At the HSE level, Zr at the Si position in 4H-carborundum (space group P63mc, #186) (lowest formation energy configuration for each q) (remark: not checked against measurements) shows a minimum principal component of the elastic dipole tensor for q = 0 (positive = expansive) of 11.2 eV, a median of the three elastic dipole tensor eigenvalues for the defect with charge 0 (positive when the crystal tends to expand) of 17.4 eV and a highest principal component of the elastic dipole tensor, P_max (charge state 0, positive for expansion of the host) of 17.4 eV.

At the DD-r²SCAN level, a pair made of a monovacancy and an O interstitial in diamond cubic elemental silicon (space group Fd-3m, #227) (lowest formation energy configuration for each q) shows a lowest principal elastic dipole moment at charge +1 and E_F = E_v (positive sign: defect expands the lattice) of -11.5 eV, a middle principal elastic dipole moment at charge +1, Fermi level at VBM (sign convention: positive expands the crystal) of -0.7 eV and a highest elastic dipole principal value for the defect with charge +1, Fermi level at the top of the valence band (expansion positive) of 3.3 eV.

At the DD-r²SCAN level, a pair made of Al at the La position and the O vacancy in hexagonal lanthanum(III) oxide (space group P-3m1, #164) (lowest formation energy configuration for each q) (remark: the supercell may bias an open shell's anisotropy; not checked against measurements) shows a lowest principal elastic dipole moment at charge +1 and E_F = E_v (positive sign: defect expands the lattice) of -11.7 eV, a middle principal elastic dipole moment at charge +1, Fermi level at VBM (sign convention: positive expands the crystal) of -7.8 eV and a highest elastic dipole principal value for the defect with charge +1, Fermi level at the top of the valence band (expansion positive) of 2.4 eV.

At the r²SCAN level, a vacancy of As next to interstitial H in CuAu-I ordered InGaAs2 (space group P-4m2) (an ordered alloy, in its lowest form at each charge) (remark: not checked against measurements) shows a lowest principal elastic dipole moment at charge +2 and E_F = E_v (positive sign: defect expands the lattice) of -1.8 eV, a middle principal elastic dipole moment at charge +2, Fermi level at VBM (sign convention: positive expands the crystal) of 1.1 eV and a highest elastic dipole principal value for the defect with charge +2, Fermi level at the top of the valence band (expansion positive) of 10.7 eV.